sinoite (Si$_2$ON$_2$) / HSE06 / calculated band gap: 6.6 eV
GaCo$_4$Y$_4$ (space group C2/m), compare: mixture / RPBE / GGA-RPBE atomic volume: 19.93 Å3/atom / RPBE formation energy: -0.290 eV atom⁻¹ / largest magnetic moment on any atom in GGA-RPBE: 0.70 Bohr magnetons
ScInN2 (space group Pmma) / r2SCAN / volume per atom: 14 Å3/atom
AuS$_2$Br (space group C222$_1$) / the study of doping limits (r2SCAN+rVV10, against HSE06's band edges) / n-type doping limit below the conduction band minimum: 0.32 eV